Computed values

1. Mg4LaY (F-43m), (110) in-plane biaxial strain of -3%: DFT-PBEsol N(E) within ~0.2 eV of E_F 1.016 states/eV per atom, ΔE vs. the undeformed cell 11.86 meV/atom, average in-plane stress (tensile positive) -2.515 GPa
2. AgCu2PS4 (Pmn2_1), (001) biaxial strain, ε_∥ = +1.6%, ε_⊥ = 0: PBEsol+D3 ΔE vs. the undeformed cell 5.850 meV/atom, average in-plane stress (tensile positive) 3.220 GPa